First-principles data

Task: estimate the rev-vdW-DF2 result for the band of the umbrella of SiH3 bonded to Ge (one mode per cell) at the reacting site after the step SiH4(g) → SiH3* + H* (at neighbouring atoms of two dimers in one row (bare Si and bare Ge)) on bare Si(001)-2×1 (simulation cell of 2.4 nm²) (remark: the product may have lower forms).
Answer: harmonic frequency 821 cm⁻¹

Q: What does HSE06 at r²SCAN's lattice give for a complex of the hydrogen interstitial and nitrogen incorporated on the oxygen sublattice in α-quartz SiO2 (P3221) (charge +1, C1 symmetry, local vibrational mode: the only one, mainly a stretch of N-H)?
A: The harmonic vibrational frequency is 3352 cm⁻¹.